Computed values

| compound | space group | system | method | calculated maximum gap around the Fermi energy [eV] | calculated energy gap between occupied and unoccupied states [eV] |
|---|---|---|---|---|---|
| orthorhombic BaCl2 | Pnma | neutral Cl vacancy (12-fold site), 24-atom cell | GGA-PBEsol | 3.970 | 0.526 |
| Li₇TaO₆ | R3, #146 | - | GGA-PBE | 4.497 | 4.497 |